Calculated properties

At the MACE-MPA-0 (machine-learned potential) level, alpha-titanium(III) oxide ((10-10) biaxial strain, ε = -1%) shows an E_strained − E_unstrained of 1.280 meV atom⁻¹ and a mean in-plane stress σ_∥ (positive = tensile) of -1.973 GPa.